formula	symmetry	system	theory	remark	result
pair of neutral Ti and Hf atoms in vacuum	-	unrestricted formalism, lowest electronic state obtained	scalar-relativistic PBE0	unlike r2SCAN's	number of unpaired electrons (nα − nβ) at r = 1.3 Å 2; number of unpaired electrons (nα − nβ) at r = 1.4 Å 2; number of unpaired electrons (nα − nβ) at r = 1.5 Å 2; number of unpaired electrons (nα − nβ) at r = 1.6 Å 2
interstitial Mg solute atom in hydrogen-containing amorphous silicon nitride (SiN:H, 20% H)	-	charge state +2, EF at midgap, averaged over the lowest-energy site of each cell	DFT-r2SCAN	not checked against measurements; the glass is a bond-switching model; the guest binds to a flaw of the glass in some cells	E_sol (ref. bulk Mg) 0.30 eV; solution energy relative to a free Mg atom -1.41 eV
gas-phase reaction Se(NEt2)2 + H2O → Se(NEt2)(OH) + HNEt2	-	-	PBE0-D3(BJ)	-	magnitude of the imaginary frequency at the transition state 143 1/cm; breaking O-H bond length in the transition state 1.813 Å; breaking Se-N bond length in the transition state 2.483 Å; RTS(N-H) for bond formation 1.023 Å; RTS(Se-O) for bond formation 2.035 Å
amorphous In-Ga-Zn oxide (In:Ga:Zn = 1:1:2)	-	In atom (bonded to 5 O; 1.83 Å from the defect) at an O vacancy (charge 0; the missing O was bonded to 1 In, 1 Ga and 2 Zn; nearest metals Ga at 1.7 Å, Zn at 1.7 Å, In at 1.8 Å, Zn at 2.3 Å and In at 3.4 Å)	LAK on r2SCAN geometries	such values missed their lab check, which had only other elements; a learned potential made the glass; the sign means little, as η is near 1	¹¹⁵In quadrupolar coupling constant C_Q 198 MHz
pristine Ta(110)	-	C atom (bonded to 3 H and O) of intact adsorbed MeOH, surface coverage 0.81 nm⁻²	r2SCAN ΔSCF on r2SCAN+rVV10 geometries	not checked against measurements; at best metastable, as a reacted form is lower	core-level C 1s binding-energy shift (relative to C bonded to 3 H and O in gaseous MeOH, after adding the adsorbate-free surface's work function) -1.10 eV; initial-state part of the C 1s shift (relative to C bonded to 3 H and O in gaseous MeOH, after adding the adsorbate-free surface's work function) 2.04 eV; final-state (screening) part of the C 1s shift (relative to C bonded to 3 H and O in gaseous MeOH, after adding the adsorbate-free surface's work function) -3.14 eV
interstitial fluorine in a stack of amorphous Al2O3 sandwiched between Ru(0001) electrodes	-	N = 10.5×10¹³ cm⁻², 2.2 Å from the electrode's outermost plane at interface 1	DFT-r2SCAN	one site in one model; not checked against measurements	defect formation energy at the electrode Fermi level, referenced to F2 molecules -3.71 eV
hydroxylated (-111) face of monoclinic-phase ZrO2 bearing 4.5 bridging OH groups per square nanometer	-	surface Zr atom (bonded to 7 O, and to O of the adsorbate; 1.2 Å below the adsorbate-free surface's top heavy atom) beside the adsorbed product of the step OH* + MeSO3H → O3SMe* + H2O, surface coverage 0.75 nm⁻²	r2SCAN ΔSCF on r2SCAN+rVV10 geometries	its lab check passed, but had no case like this; its calibration, in a metal, may not carry over; the product may have lower forms; less sure for a transition metal in a compound	EB(Zr 3d5/2) (adsorbate-free surface E_vac = 0, calibrated to one experimental line) 186.57 eV
OH-terminated amorphous Al2O3 (7.2 OH nm⁻²)	-	inhibitor layer of trimethoxy(phenyl)silane (bound by SiPh(OMe)3 + H* → SiC8H11O2* + CH4O), supercell area of 1.11 nm²	optB88-vdW//r2SCAN+rVV10	r2SCAN+rVV10 missed its lab check on layers' densities and losses; one patch of a glass that a learned potential made; sensitive to the site; the full layer is bonded otherwise than a lone molecule; the slab has a lower form	reaction energy per added molecule from 1.8 to 2.7 per nm² -0.55 eV; reaction energy per added molecule from 2.7 to 3.6 per nm² 0.50 eV
bare Cu(111) surface	-	reaction Hf(NMe2)4 → Hf(NMe2)3* + NMe2* (Hf(NMe2)4 = tetrakis(dimethylamido)hafnium) at a full inhibitor layer of iodoethane (bound by EtI → C2H5* + I*; 2.7 per nm²), 1.48 nm² supercell, gas pressure 10 Pa	transition-state theory on r2SCAN+rVV10	not checked against measurements; an unconfirmed saddle; the inhibitors move aside, over an unknown barrier; with estimated vibrations	log10 of the frequency factor for reaction of the adsorbed molecule in s⁻¹ at 250 °C 9.9; lg(k/s⁻¹) for the reaction starting from the adsorbed state, 250 °C -6.0
In2O3 in the amorphous phase	-	In atom (bonded to 5 O at 2.05 to 2.22 Å), defect-free, melt-quenched sample 1	DFT-r2SCAN	such values missed their lab check, which had only other elements; a learned potential made the glass	¹¹⁵In quadrupolar coupling constant C_Q 160 MHz; quadrupole asymmetry parameter η 0.40
Si (silicon)	Fd-3m	substitutional Bi on the Si site at the interstitial-type Frank partial dislocation, Burgers vector 1/3⟨111⟩, line along ⟨110⟩, fault plane (111), core structure: 5/7 ring, with every atom fourfold, one defect per 15.4 Å of line	dielectric-dependent r2SCAN hybrid on r2SCAN geometries	the same calculation in r2SCAN missed its lab check	defect–dislocation binding energy for q = +1, positive for attraction 0.76 eV
gas-phase dissociative ionization e⁻ + Si(CH2SiMe3)F3 → SiF3 + CH2SiMe3⁺ (rearranged) + 2 e⁻	-	-	r2SCAN-D4//ωB97X-D3(BJ)	not checked against measurements	thermochemical threshold at 0 K 10.67 eV
TiN	Fm-3m	B step (close-packed, with a triangular microfacet) on the N-ended (111) surface, unreconstructed, one layer high, from the vicinal (553) surface with terraces 11.2 Å wide, second lowest-energy edge termination in PBEsol at midway chemical potentials, whose least coordinated atom is N with 2 neighbours, with 0.33 more N atoms per period than the crystal and its terraces would have	r2SCAN+rVV10 on rescaled PBEsol geometries	this method missed its lab check; a single point with large forces left, so relaxing it would change the energy; run without spin, though a magnetic state lies lower; may include a rearrangement that the flat terrace's cell can't make; the unreconstructed terrace may be unstable against steps	step formation energy per period at chemical potentials midway between the elemental limits 2197 meV; step line energy at the midpoint of the chemical potential range bounded by the pure elements 733.7 meV/Å; formation energy per step period at the chemical potential of elemental titanium 2879 meV; formation energy per step period at the chemical potential of elemental nitrogen 1515 meV
Nb2N (diniobium nitride)	P-31m	copper diffusion via vacancies, on the Nb sublattice, in a pair with one Nb vacancy	HSE06 on r2SCAN geometries	not checked against measurements; a hybrid on so coarse a k-mesh is unreliable in a metal; activation energies built on it missed their lab check	migration energy in the (001) plane 2.93 eV; peak energy of the highest impurity–vacancy exchange step, measured from the most strongly bound impurity–vacancy pair 2.93 eV
amorphous multicomponent oxide with In, Ga and Zn cations in a mole ratio of 4:2:3	-	O atom (bonded to 1 In and 2 Ga; 3.31 Å from the defect) at interstitial H (charge -1; as H on metal; nearest metals In at 1.9 Å, In at 1.9 Å, Ga at 2.8 Å, Ga at 2.9 Å and In at 3.2 Å)	HSE06 on r2SCAN geometries	such values missed their lab check; a learned potential made the glass; usually not the lowest form at this charge	NQCC C_Q for ¹⁷O 4.42 MHz
interstitial H atom near the interface of a Si4O5N2 layer on Si(001)	-	interface 2, 8.2 Å deep in Si, 2 bonded Si neighbours when charged +1, 1 when charged -1	DFT-HSE06	one site in one model; shallow levels aren't counted	equilibrium charge state at EF = E_VBM of Si 1 e; stable charge q with the Fermi energy at the bottom of the Si conduction band -1 e